When hexagonal Ti-Au-Al compound TiAuAl in No. 194 is calculated with r2SCAN, with faces that a learned potential relaxed and DFT didn't, the formation energy of a 5 nm nanoparticle from MLIP-relaxed slabs (no DFT relaxation) is -0.312 eV atom⁻¹.

We ran DFT (r2SCAN) on the (130) surface of orthorhombic chromium molybdenum oxide (CrMoO4) in No. 65 and found that its E_surf is 1.3 J/m².

We ran r2SCAN+rVV10 on tetragonal LaAgOSe in No. 129 and found that its G-modulus is 39 GPa and its Young's modulus E is 99 GPa.

We ran r2SCAN+U ΔSCF on rhombohedral barium scandium oxide (Ba3Sc4O9) in No. 166 (site: Ba2) and found that its Ce³⁺ Stokes shift is 0.50 eV.

We ran hybrid DFT (HSE06) on triclinic lanthanum magnesium molybdenum oxide (La2MgMoO6) in No. 2 and found that its calculated minimum direct band gap is 1.83 eV and its calculated fundamental gap including spin–orbit effects is 1.79 eV.

We ran DFT (r2SCAN) on monoclinic magnesium hafnium nitride (MgHf5N5) in No. 12 and found that its volume per atom is 12 A^3/atom.

When interstitial N in Zr4InN2 in Cmcm is calculated with DFT (r2SCAN), the binding energy (BE) of one additional N atom is 1.42 eV, the excess volume of the cell with one added N atom over the pristine cell is 9.1 Å3 and the change in the cell's net magnetic moment due to a single nitrogen interstitial is 0.00 μB.

When orthorhombic strontium calcium silicide (SrCaSi) in No. 62 is calculated with DFT (r2SCAN), the formation energy is -0.5 eV atom⁻¹.

We ran DFT (r2SCAN) on the (11-24) surface of trigonal titanium oxide (Ti3O) in No. 163 and found that its E_surf is 2.2 J/m².

We ran hybrid DFT (HSE06) on monoclinic Cd2Ge2SbP3 in No. 5 and found that its calculated minimum direct band gap is 1.08 eV.

When the (010) surface of orthorhombic Y-Cu compound Y2Cu3 in No. 63 is calculated with DFT (r2SCAN), the work function is 3.0 eV.

When the (311) surface of monoclinic lanthanum bismuth titanium oxide (LaBi3Ti3O12) in No. 7 is calculated with HSE06, as a correction to r2SCAN+rVV10 (remark: from the mean of two faces 0.5 eV apart; a learned potential puts a cut that couldn't be used 0.12 J/m² lower), the ionization potential from the HSE06 hybrid functional is 7.34 eV and the HSE06 electron affinity is 3.54 eV.

We ran DFT (r2SCAN) on the (311) surface of cubic lithium palladium telluride (LiPdTe) in No. 216 and found that its E_surf is 0.6 J/m².

When the (001) surface of BaPbP in P4/nmm is calculated with DFT (r2SCAN), the work function is 3.0 eV.

When monoclinic Nb3O2Te4 in No. 12 is calculated with r2SCAN+rVV10, the exfoliation energy is 18.72 meV/Å².

We ran HSE06 with spin-orbit coupling where it matters, over all directions on monoclinic CaMgGe2O6 in No. 15 and found that its CBM effective mass is 0.41 m_0.

We ran hybrid DFT (HSE06) on orthorhombic Na4Sr2SiAs4 in No. 36 and found that its calculated bandgap is 1.3 eV.

When the (104) surface of tetragonal Sc-Co-Ru compound Sc4Co3Ru in No. 123 is calculated with DFT (r2SCAN), the E_surf is 1.9 J/m².

We ran hybrid DFT (HSE06) on rhombohedral titanium niobium oxide (TiNb3O6) in No. 148 and found that its calculated minimum direct band gap is 1.54 eV and its calculated fundamental gap including spin–orbit effects is 1.36 eV.

We ran DFT (r2SCAN) on the (001) surface of CuIn3 in P21/m and found that its E_surf is 0.4 J/m².

When rhombohedral lanthanum scandate (LaScO3) in No. 167 is calculated with r2SCAN+rVV10, the formation energy is -3.9 eV atom⁻¹.

We ran DFT (r2SCAN) on K2AgTaS4 in Fddd and found that its high-frequency dielectric constant ε∞ (r2SCAN) is 4.03.

When the (321) surface of tetragonal Mg-Pd compound Mg5Pd3 in No. 140 is calculated with r2SCAN+rVV10, the work function is 3.9 eV.

When orthorhombic magnesium platinum silicide (MgPt2Si) in No. 63 is calculated with DFT (r2SCAN), the net spin moment is 0.0 μB per atom.

We ran DFT (r2SCAN) on the (110) surface of Cu2MgSiS4 in Pmn21 and found that its non-dissociative H2 adsorption energy with the r2SCAN functional is -0.12 eV.

We ran r2SCAN+U+rVV10 on monoclinic ditungsten pentoxide (W2O5) in No. 10 and found that its G-modulus is 79 GPa and its Young's modulus E is 211 GPa.

When cesium silver bismuth chloride double perovskite in No. 225 is calculated with DFT (r2SCAN), the energy separation between the highest and second-highest valence bands at the VBM k-point is 0.73 eV.

We ran the study of a defect in HSE06 (in r2SCAN's lattice) on manganese incorporated on the gallium sublattice (MnGa) in tetragonal ordered In0.5Ga0.5N in No. 122 and found that its EC − ED (HSE06) is 0.56 eV and its deepest defect energy level above the VBM or below the CBM, whichever is closer (DFT-HSE06) is 0.56 eV.

When tetragonal silver indium gallium selenide (Ag2InGaSe4) in No. 82 is calculated with r2SCAN+rVV10, the D_calc is 5.70 g/cm³, the decomposition energy ΔEd (compound minus competing phases) is 1 meV per atom and the cohesive energy (E_coh) is 3.35 eV atom⁻¹.

We ran DFT (r2SCAN) on the (011) surface of HfTi12Sn3O32 in C2 and found that its E_surf is 1.2 J/m².

We ran r2SCAN+rVV10 on rhombohedral scandium zirconium telluride (ScZr4Te8) in No. 166 and found that its bulk modulus B is 48 GPa.

We ran DFT (r2SCAN) on HfTe4 in P4/mcc and found that its G-modulus is 24 GPa and its Young's modulus E is 56 GPa.